Simulation summary

1. InGaZnO4 (amorphous, low density, 5.53 g/cm³), In atom (neighbours O at 2.09, 2.12, 2.12, 2.21 and 2.51 Å; nearest metal Ga at 3.13 Å; 2.74 Å from the defect) at interstitial H (charge +1; as a hydroxyl; nearest metals Zn at 2.5 Å, In at 2.6 Å, In at 2.6 Å, In at 2.7 Å and Ga at 2.9 Å): LAK on r2SCAN geometries (remark: such values missed their lab check, which had only other elements; a learned potential made the glass; the sign means little, as η is near 1) quadrupole coupling C_Q of ¹¹⁵In -241 MHz, field-gradient asymmetry η 0.92